compound  space group  theory  result
NaTlIn2I4  P2/m  r²SCAN+rVV10  calculated minimum direct band gap 1.66 eV; calculated band gap with SOC 1.37 eV
TlAgSe  Pnma, #62  r2SCAN  density of states effective mass for electrons 0.77 m_e; effective DOS Nc (T = 300 K) 1.7e+19 per cm³; energy separation between the two lowest conduction bands 0.00 eV; hole effective mass 0.70 m_e; mh* (DOS) 1.2 m_e; NV (300 K) 3.4e+19 per cm³
Zr2CoPt3Si4  P-4m2, #115  r2SCAN  magnitude of the spin contribution to the cobalt magnetic moment in the presence of SOC 0.94 Bohr magnetons
Na2CaMgSb2  Pmc2_1, #26  HSE06  calculated band gap 1.48 eV
Sr2CuAu3Ga4  P-4m2, #115  r2SCAN  σ_abs/V for a small spherical nanoparticle in water at λ = 400–700 nm 24 μm²/μm³; σ_abs/V for a small spherical nanoparticle in water at λ = 700–1350 nm 5.0 μm²/μm³
Pd4SnSi3  Pm, #6  r2SCAN  imaginary part of the interband dielectric function at 0.5 eV 39; imaginary part of the interband dielectric function at 0.75 eV 23; imaginary part of the interband dielectric function at 1 eV 20; imaginary part of the interband dielectric function at 1.25 eV 18; imaginary part of the interband dielectric function at 1.5 eV 19; imaginary part of the interband dielectric function at 2 eV 20
YZrRu2  Fm-3m, #225  r2SCAN  imaginary part of the interband dielectric function at 3 eV 15; imaginary part of the interband dielectric function at 5 eV 10
Mg5Pd2  P63/mmc  r2SCAN  shear modulus of elasticity 27.1 GPa; Young's modulus E 71.8 GPa; transverse contraction ratio 0.32; D_calc 4.20 g/cm³; B 67.1 GPa; universal anisotropy factor AU 0.13
RbNaSe3  Cmc2_1, #36  r²SCAN+rVV10  magnitude of the Na quadrupole coupling constant 0.682 MHz; position of the highest-frequency peak in the sodium NQR spectrum 0.353 MHz
Sc2MgAu4Ga  R-3m  r2SCAN  shear modulus of elasticity 18.4 GPa; Young's modulus E 52.3 GPa; transverse contraction ratio 0.42; D_calc 11.2 g/cm³; B 112 GPa; universal anisotropy factor AU 2.5
Bi2InO5  Pnma, #62  HSE06  calculated band gap with SOC 0.00 eV
FeIn2Se4  I-4, #82  r²SCAN+rVV10  ab-plane hole mass 3.5 m_e; effective hole mass along the crystallographic c axis 31 m_e